* Mg3Y3AgCuZn in P-6, neutral Ag-on-Y antisite, 27-atom cell: r²SCAN density of electronic states g(E) within roughly 0.4 eV on either side of the Fermi level 0.728 states/eV per atom
* tetragonal Ru$_{2}$CuO$_{6}$ in P4$_{2}$/mnm, No. 136, neutral copper on the ruthenium site (Cu$_\text{Ru}$), 36-atom host supercell: GAM density of electronic states g(E) within roughly 0.4 eV on either side of the Fermi level 0.627 states/eV per atom
* hexagonal Sc$_{2}$ZnAl$_{3}$ in P6$_{3}$/mmc, No. 194, copper substituting for zinc (Cu$_\text{Zn}$), 1 out of 6: SG4 density of electronic states g(E) within roughly 0.4 eV on either side of the Fermi level 0.707 states/eV per atom
* orthorhombic CaPd$_{2}$Sb in Pnma, No. 62: r2SCAN+SOC density of electronic states g(E) within roughly 0.4 eV on either side of the Fermi level 0.303 states/eV per atom
* tetragonal Nb$_{3}$Si$_{2}$ in P4/mbm, No. 127: HSEsol density of electronic states g(E) within roughly 0.4 eV on either side of the Fermi level 0.440 states/eV per atom
* triclinic La$_{6}$SnP$_{2}$Se$_{3}$ in P$\bar{1}$, No. 2, neutral native selenium interstitial (Se$_\text{i}$), 36-atom host supercell: r2SCAN+SOC density of electronic states g(E) within roughly 0.4 eV on either side of the Fermi level 0.356 states/eV per atom
* orthorhombic Mg$_{6}$AgGa in Fmmm, No. 69: LDA density of electronic states g(E) within roughly 0.4 eV on either side of the Fermi level 0.381 states/eV per atom
* trigonal In$_{5}$AlN$_{2}$As$_{4}$ in P3m1, No. 156, tin substituting for arsenic (Sn$_\text{As}$) (site 1 of 4), 1 out of 12: HSE density of electronic states g(E) within roughly 0.4 eV on either side of the Fermi level 0.102 states/eV per atom
* K2ZrTaO6 in Fm-3m, Nb substituting for Zr, 1 in 4: HSE density of electronic states g(E) within roughly 0.4 eV on either side of the Fermi level 0.344 states/eV per atom
* rhombohedral ordered Hf$_{0.75}$Ti$_{0.25}$Se$_{2}$ in R$\bar{3}$m, No. 166: LDA density of electronic states g(E) within roughly 0.4 eV on either side of the Fermi level 0.199 states/eV per atom
* Nb8CN3 in P-3m1, O substituting for N (site 2 of 2), 1 in 12: HSE density of electronic states g(E) within roughly 0.4 eV on either side of the Fermi level 0.340 states/eV per atom
* tetragonal ScHf$_{2}$Al$_{9}$ in P4/mmm, No. 123, neutral interstitial boron (B$_\text{i}$), 24-atom host supercell: AM05 density of electronic states g(E) within roughly 0.4 eV on either side of the Fermi level 0.380 states/eV per atom
* hexagonal MgLaCu in P$\bar{6}$2m, No. 189, neutral lanthanum on the copper site (La$_\text{Cu}$) (9-fold site), 27-atom host supercell: HSE density of electronic states g(E) within roughly 0.4 eV on either side of the Fermi level 0.694 states/eV per atom
* tetragonal LaRuIrAs$_{2}$ in I$\bar{4}$m2, No. 119: GGA-PBEsol density of electronic states g(E) within roughly 0.4 eV on either side of the Fermi level 0.564 states/eV per atom
* trigonal aluminium diboride in P$\bar{3}$m1, No. 164, niobium substituting for aluminum (Nb$_\text{Al}$), 1 out of 18: r²SCAN density of electronic states g(E) within roughly 0.4 eV on either side of the Fermi level 0.107 states/eV per atom
* ZrTe3 in P21/m, Ti substituting for Zr, 1 in 8: r2SCAN+D3(BJ)+SOC density of electronic states g(E) within roughly 0.4 eV on either side of the Fermi level 0.278 states/eV per atom
* monoclinic TaW$_{3}$S$_{4}$Se$_{4}$ in Cm, No. 8: HSE06+D3(BJ) density of electronic states g(E) within roughly 0.4 eV on either side of the Fermi level 0.192 states/eV per atom
* Rb2OsF6 in P-3m1, neutral F interstitial, 27-atom cell: r2SCAN+rVV10 (remark: doubtful: the cells may differ in a second way, such as a distortion that only some of them made, so their differences needn't come from the stated change) density of electronic states g(E) within roughly 0.4 eV on either side of the Fermi level 0.161 states/eV per atom
* tetragonal Sr$_{2}$IrCoSi$_{2}$ in P$\bar{4}$m2, No. 115: r2SCAN+rVV10 density of electronic states g(E) within roughly 0.4 eV on either side of the Fermi level 0.492 states/eV per atom
* tetragonal Ti$_{9}$TaPd$_{17}$ in I4mm, No. 107: HSE03 density of electronic states g(E) within roughly 0.4 eV on either side of the Fermi level 0.544 states/eV per atom
* tetragonal ordered MgIn$_{4.5}$Ga$_{0.5}$ in P4/mmm, No. 123, neutral native indium interstitial (In$_\text{i}$), 24-atom host supercell: mBEEF (remark: doubtful) density of electronic states g(E) within roughly 0.4 eV on either side of the Fermi level 0.369 states/eV per atom
* rhombohedral Nb$_{2}$Mo$_{3}$ in R$\bar{3}$m, No. 166, neutral missing molybdenum atom (v$_\text{Mo}$) (next to 4 Mo and 4 Nb), 35-atom host supercell: r²SCAN density of electronic states g(E) within roughly 0.4 eV on either side of the Fermi level 0.653 states/eV per atom
* orthorhombic Pt$_{5}$AgZn$_{6}$ in Cmmm, No. 65: r2SCAN+SOC density of electronic states g(E) within roughly 0.4 eV on either side of the Fermi level 0.223 states/eV per atom
* D022 tantalum trialuminide in I4/mmm, No. 139, lithium substituting for aluminum (Li$_\text{Al}$) (site 1 of 2), 1 out of 27: OFR2 density of electronic states g(E) within roughly 0.4 eV on either side of the Fermi level 0.243 states/eV per atom
* Mg2Ir5B2Ge in P4/mbm: BEEF-vdW density of electronic states g(E) within roughly 0.4 eV on either side of the Fermi level 0.169 states/eV per atom
* MnFe in P-6m2, Cr substituting for Fe, 1 in 18: AM05 density of electronic states g(E) within roughly 0.4 eV on either side of the Fermi level 1.213 states/eV per atom
* Sr3AlO in Pm-3m: r2SCAN+rVV10 density of electronic states g(E) within roughly 0.4 eV on either side of the Fermi level 0.668 states/eV per atom
* rhombohedral Ti$_{6}$Al$_{7}$ in R$\bar{3}$m, No. 166, neutral missing titanium atom (v$_\text{Ti}$) (16-fold site), 52-atom host supercell: HSE density of electronic states g(E) within roughly 0.4 eV on either side of the Fermi level 0.414 states/eV per atom
* orthorhombic WAlO$_{4}$ in Cmmm, No. 65: GGA-PBEsol density of electronic states g(E) within roughly 0.4 eV on either side of the Fermi level 0.197 states/eV per atom
* CaPt2ZnSi in P4/nmm, neutral Pt vacancy (5-fold site), 30-atom cell: GGA-PBEsol density of electronic states g(E) within roughly 0.4 eV on either side of the Fermi level 0.484 states/eV per atom
* orthorhombic Nb$_{14}$RuPt in Cmmm, No. 65, neutral interstitial hydrogen (H$_\text{i}$), 32-atom host supercell: r²SCAN density of electronic states g(E) within roughly 0.4 eV on either side of the Fermi level 0.850 states/eV per atom
* rhombohedral Zr$_{2}$NiIr$_{3}$ in R$\bar{3}$m, No. 166: mBEEF density of electronic states g(E) within roughly 0.4 eV on either side of the Fermi level 0.899 states/eV per atom